Calculated properties

According to RPBE//rev-vdW-DF2, the MoCl adsorbate on Mo(321) (remark: the same calculation in rev-vdW-DF2 missed its lab check; some starts fell apart, so it may be short-lived) has a formation energy (against Mo(s), HCl(g) and H2(g)) of -1.44 eV.

At the rev-vdW-DF2 level, Al(Me-amd) adsorbed on Ru(10-15) (Me-amd: N,N'-dimethylacetamidinate) (remark: this method missed its lab check) shows a formation energy (against Al(s), CH4(g), NH3(g) and H2(g)) of 0.29 eV.

At the rev-vdW-DF2 level, the OBO adsorbate on Rh(111) (remark: this method missed its lab check) shows a formation energy (against H2O(g), BH3(g) and H2(g)) of -2.39 eV.

According to r2SCAN, an O vacancy near the interface of nitrided SiO2 on the polar faces of 4H-SiC (4.6 Å into the amorphous SiO2 from interface 1, the Si face, (0001), of 4H-SiC against nitrided SiO2, at a site bonded to 2 Si, Fermi level at the VBM of 4H-SiC, against O2 molecules) (remark: one site in one model; not checked against measurements) has a formation energy (charge +2) of 7.09 eV, a formation energy (charge +1) of 7.09 eV, a formation energy (charge 0) of 6.27 eV and a formation energy (charge -1) of 9.83 eV.

At the DD-PBE0 level, an interstitial O2 molecule in amorphous InGaZnO4 (cooled at 270 K/ps) (at a site beside a void where it rests at charge 0 as a triplet O2 molecule, with O bonded to no metal, and O bonded to no metal, Fermi level at the conduction band minimum, against O2 gas) (remark: a learned potential made the glass; not checked against measurements, and a related check on crystals missed; without dispersion; one site in one model) shows a formation energy (charge 0) of 0.94 eV, a formation energy (charge -1) of -0.48 eV and a formation energy (charge -2) of -1.16 eV.

At the r²SCAN+rVV10//rev-vdW-DF2 level, CH2 adsorbed on Al-terminated RuAl(100) precovered with 7.4 CH3 per nm² (1.07 nm² cell) (remark: the same calculation in rev-vdW-DF2 missed its lab check on clean surfaces) shows a formation energy (against CH4(g) and H2(g)) of 1.78 eV and a change in adsorption energy from the clean surface (positive if weaker) of 0.44 eV.

At the RPBE//rev-vdW-DF2 level, Ni(CH2CHCH)Cp adsorbed on Ni-terminated δ-Ni2Si(100) (axes b < a < c) (remark: the same calculation in rev-vdW-DF2 missed its lab check) shows a formation energy (against Ni(s), CH4(g) and H2(g)) of 9.75 eV.

At the rev-vdW-DF2 level, CCCC on Si-terminated tetragonal MoSi2(112) (remark: this method missed its lab check) shows a formation energy (against CH4(g) and H2(g)) of 7.04 eV.

According to RPBE//rev-vdW-DF2, adsorbed AlI(N(CH3)2)3 on the aluminum-terminated (110) surface of Al3Ti (remark: the same calculation in rev-vdW-DF2 missed its lab check) has a formation energy (against Al(s), CH4(g), NH3(g), HI(g) and H2(g)) of 4.93 eV.

At the HSE06 level, F occupying the oxygen site in amorphous 1:3:6 In-Ga-Zn oxide (O site initially coordinated by four Zn (1.93, 1.98, 2.00, 2.11 Å), Fermi level at the CBM, chemical potentials from ½F2 and ½O2) (remark: a learned potential made the glass; not checked against measurements; one site in one model) shows a formation energy (charge +1) of -0.60 eV and a formation energy (charge -1) of 0.52 eV.

According to HSE06 (relaxed in HSE06), O_i in a-In-Zn-O (In:Zn = 1:3) (at a site where it rests at charge 0 as a peroxide ion, with O bonded to Zn at 2.00 Å, Zn at 2.08 Å, Zn at 2.22 Å, and O bonded to Zn at 2.04 Å, In at 2.13 Å, Zn at 2.13 Å, Fermi level at the conduction band minimum, against ½O2) (remark: a learned potential made the glass; not checked against measurements, and a related check on crystals missed; one site in one model; a lower form of another sort isn't counted) has a formation energy (charge -1) of 0.65 eV.

At the optB88-vdW//rev-vdW-DF2 level, NH2 adsorbed on Ir(111) precovered with 1.2 (MeCp) per nm² (1.61 nm² cell) (remark: the same calculation in rev-vdW-DF2 missed its lab check on clean surfaces) shows a formation energy (against NH3(g) and H2(g)) of -0.31 eV.

At the rev-vdW-DF2 level, PH2* on Ni/Si-terminated NiSi(111) (remark: this method missed its lab check) shows a formation energy (against PH3(g) and H2(g)) of -1.07 eV.

At the rev-vdW-DF2 level, CH3C(CH)O adsorbed on Si-terminated MnP-type RhSi(011) (axes b < a < c) (remark: this method missed its lab check) shows a formation energy (against CH4(g), H2O(g) and H2(g)) of 2.00 eV.

At the rev-vdW-DF2 level, AlHI adsorbed on Al-terminated θ-CuAl2(001) (remark: this method missed its lab check) shows a formation energy (against Al(s) and HI(g)) of -1.72 eV.

At the optB88-vdW//rev-vdW-DF2 level, SiClI2 adsorbed on Si-terminated NbSi2(10-12) (remark: the same calculation in rev-vdW-DF2 missed its lab check) shows a formation energy (against HCl(g), SiH4(g), HI(g) and H2(g)) of -3.58 eV.

According to HSE06, interstitial O in amorphous In-Ga-Zn oxide (In:Ga:Zn = 5:1:3) (at a site where it rests at charge 0 as a peroxide ion, with O bonded to Ga at 1.87 Å, In at 2.20 Å, and O bonded to Zn at 1.98 Å, Zn at 2.07 Å, Fermi level at the conduction band minimum, against ½O2) (remark: a learned potential made the glass; not checked against measurements, and a related check on crystals missed; one site in one model) has a formation energy (charge 0) of 1.12 eV and a formation energy (charge -2) of 0.09 eV.

According to optB88-vdW//rev-vdW-DF2, AlClI3* on Al/Ni-terminated NiAl(110) (remark: the same calculation in rev-vdW-DF2 missed its lab check; an adsorbate has partly split) has a formation energy (against Al(s), HCl(g), HI(g) and H2(g)) of -6.47 eV.

According to r²SCAN+rVV10//rev-vdW-DF2, surface-bound CH2N on silicon-terminated Mo3Si(110) (remark: the same calculation in rev-vdW-DF2 missed its lab check) has a formation energy (against CH4(g), NH3(g) and H2(g)) of 1.26 eV.

At the r²SCAN+rVV10//rev-vdW-DF2 level, CH2C(CH)CH2 adsorbed on Ru/Si-terminated CsCl-type RuSi(110) (remark: the same calculation in rev-vdW-DF2 missed its lab check) shows a formation energy (against CH4(g) and H2(g)) of 4.76 eV.

According to RPBE//rev-vdW-DF2, SiCH3 adsorbed on Co(0001) (remark: the same calculation in rev-vdW-DF2 missed its lab check) has a formation energy (against CH4(g), SiH4(g) and H2(g)) of -0.31 eV.